First-principles data

Al₂Ga₃P₂Sb₃ [#160], +4.5% shear strain between [11-20] and [1-100]
functional: DFT-r2SCAN
⟨dNN⟩: 2.483 angstrom
minimum distance from P to its nearest neighbors: 2.372 angstrom
longest P–X distance (X = first-shell neighbor): 2.523 angstrom

Ag₂AlGaS₃Te [#1]
functional: r2SCAN+D4
CBM effective mass: 0.19 m0